| compound | symmetry | system | method | remark | metastable (2-/3-) CTL above the VBM [eV] | metastable (2-/3-) CTL below the CBM [eV] |
|---|---|---|---|---|---|---|
| monoclinic HfO2 | P21/c | Sn on Hf's site next to a vacancy of Hf | HSE06 | the host may rearrange around Sn_Hf–v_Hf(-2); Sn_Hf–v_Hf can rearrange into a lower defect | 2.34 | 3.34 |